First-principles data

We ran GGA-PBEsol on the (001) surface of YIrGa in Pnma (7.7 Å film) and found that its work function Φ is 3.05 eV.

We ran GGA-PBEsol on the (110) facet of Sc₂Ag₃ in I4/mmm, tetragonal (9.8 Å slab) and found that its work function Φ is 4.00 eV.

When the (101) facet of Ti₄RhPd in P4/mmm, tetragonal (11.6 Å slab) is calculated with LDA, the work function Φ is 3.02 eV.

When the (010) facet of WAlO₄ in P2₁/c, monoclinic (4.5 Å slab) is calculated with TM, the work function Φ is 4.55 eV.

When the (110) surface of Sn2MnTe4 in C2/m (11.7 Å film) is calculated with GGA-PBEsol, the work function Φ is 4.70 eV.

In experiments on TaB (Cmcm), the work function is 2.89 eV. We ran GGA-PBEsol on the (100) facet of CrB-type TaB (4.9 Å slab) and found that its work function Φ is 4.22 eV.

We ran vdW-DF-C09 on the (110) facet of Ir₂ZnGa in P4/mmm, tetragonal (10.6 Å slab) and found that its work function Φ is 5.06 eV.

When the (100) facet of ordered Zr₀.₇₅Ti₀.₂₅N in I4/mmm, tetragonal (4.5 Å slab) is calculated with optB88-vdW, the work function Φ is 2.25 eV.

We ran HSE on the (110) facet of TaW₂Mo in F4̄3m, cubic (9.0 Å slab) and found that its work function Φ is 4.73 eV.

When the (0001) facet of CsMo₃S₃ in P6₃/m, hexagonal (11.0 Å slab) is calculated with LDA, the work function Φ is 4.10 eV.

We ran HSE on the (101̄0) facet of Mg₃La₃Pt₂Pd in P6̄2m, hexagonal (13.2 Å slab) and found that its work function Φ is 2.68 eV.

When the (010) facet of Ru₂Co₃Ni₂ in Cm, monoclinic (3.6 Å slab) is calculated with r²SCAN (remark: doubtful), the work function Φ is 4.63 eV.